Calculated properties

crystal & system & functional & remark & spin-up minus spin-down s-electron count in the atomic PAW sphere [electrons] & atomic p spin population (PAW sphere) [electrons] & spin-up minus spin-down d occupation in the atom's PAW sphere [electrons] \\
\hline
amorphous InGaZnO4 & Zn atom (neighbours O at 1.89, 1.95 and 1.99 Å; nearest metal Zn at 2.89 Å; 2.05 Å from the defect) at an O vacancy holding one H (charge 0; as H on metal; the missing O was bonded to 1 In, 1 Ga and 1 Zn; nearest metals In at 1.9 Å, Zn at 2.0 Å, Ga at 2.3 Å, In at 2.8 Å and In at 3.5 Å) & HSE06 on r²SCAN geometries & a learned potential made the glass; it may ionize in a larger cell; this form is never the stable one in HSE06 & 0.032 & 0.029 & 0.013 \\